1. SrMg₄ (#87), (101) facet, 12.8 Å film: PBEsol work function 3.48 eV
2. UCoAs₂ (#129), (100) facet, 3.9 Å film: r2SCAN (remark: doubtful) work function 4.96 eV
3. CaMg₅La₂ (#139), (100) facet, 9.9 Å film: r2SCAN (remark: doubtful: the cells may differ in a second way, such as a distortion that only some of them made, so their differences needn't come from the stated change) work function 3.10 eV
4. Mg₂Pd₂Ga₃, (001) slab, about 12 Å thick (on the ordered crystal's own axes), with In for the outermost Ga: r2SCAN work function 4.00 eV
5. La₅Ag₃ (#123), (110) facet, 8.0 Å film: HSE06 work function 2.80 eV
6. Sc4GaAlN2 (P-6m2), (11-20) surface, 6.4 Å film: HSE06 work function 2.88 eV
7. CaCuAl (#139), (100) facet, 4.3 Å film: r2SCAN work function 3.08 eV
8. rock-salt PbS, (110) facet, 10.4 Å film: LDA work function 4.62 eV; vs observed: PbS (Fm-3m): work function = 4.8 eV